| formula | symmetry | system | method | result | experiment |
|---|---|---|---|---|---|
| Pb1 Si1 Sn1 Sr2 | Pm, monoclinic | - | r²SCAN+SOC | energy of formation -0.49 eV per atom | - |
| As1 C1 Hf1 Ti1 | P-6m2, hexagonal | - | SCAN | density of states within about 0.2 eV of the Fermi level 0.599 states/eV per atom | - |
| Ga1 O4 V1 | Cmcm, orthorhombic | - | r²SCAN | volume 11.5 Å³ per atom | - |
| PdCu2In | P4/mmm | - | SCAN | energy of formation -0.21 eV per atom | - |
| Ba1 Cs2 Sn2 Te4 | C2/m, monoclinic | - | HSE | energy of formation -1.02 eV per atom | - |
| F6 Mn1 Pt1 | R-3, rhombohedral | +3% uniaxial strain along [11-20] | HISS | computed band gap 4.94 eV | - |
| Al1 Cu4 Ga1 S6 | Cm, monoclinic | +2.4% biaxial strain in the (001) plane | HISS | density of states within about 0.4 eV of the Fermi level 0.312 states/eV per atom; energy relative to the unstrained cell 8.404 meV/atom; mean in-plane stress, positive in tension 3.194 GPa | - |
| Ca2 Cu1 Mg3 | R-3m, rhombohedral | - | HSEsol | computed band gap 0.00 eV | - |
| Cd2 S1 Se2 Zn1 | P3m1, trigonal | - | Stillinger-Weber (force field) | volume 25.0 Å³ per atom | - |
| SrRhAl6 | P4/mmm | - | PET-MAD-S 1.6 (machine-learned potential) | bulk modulus 76 GPa | - |
| Sc2AlN3 | Immm | at 2 GPa | HSE | computed smallest direct gap 2.873 eV | - |
| Co1 Sn2 | I4/mcm, tetragonal | +1.5% uniaxial strain along [110] | r²SCAN | lattice constant a 6.350 Å; lattice constant c 5.406 Å; density 9.032 g/cm³; mean distance to the nearest neighbour 2.718 Å; shortest distance from Co to its first shell of neighbours 2.703 Å; longest distance from Co to its first shell of neighbours 2.739 Å | unstrained Co1 Sn2 (C16 (CuAl2 type), I4/mcm): a = 6.361, c = 5.452 Å (X-ray diffraction) |